Computed values

compound  symmetry  method  density of states within about 0.2 eV of the Fermi level [states/eV per atom]
monoclinic AgW6  C2/m, no. 12  OFR2  0.531